Simulation summary

With PBEsol ΔSCF on r2SCAN+rVV10 geometries, we obtain for a C atom (in C7H12NOZr; bonded to H, 2 C and Zr; one of 5 alike) of the adsorbed product of the step O-Zr(C5H5)(NMe2)2* + H2O → O-Zr(C5H5)(NMe2)(OH)* + HNMe2 (earlier: ZrCp(NMe2)3 binds at O-H and loses NMe2 as HNMe2) on low-cristobalite SiO₂ (101) facet terminated by single silanols at 4.9/nm² (coverage 0.61 per nm²) (remark: its lab check passed, but had no case like this; the product may have lower forms) a core-level C 1s binding energy (from the vacuum level of the adsorbate-free surface, calibrated to one measured line) of 290.25 eV.